crystal, symmetry, system, method, calculated energy gap [eV]
CdZn2Y2, P4/mbm, lattice fixed to that of Y2Zn2In, HSEsol, 0.00
Sc4Ir3, R-3m, -0.5% uniaxial strain along [11-20], r2SCAN+D3(BJ)-ATM, 0.00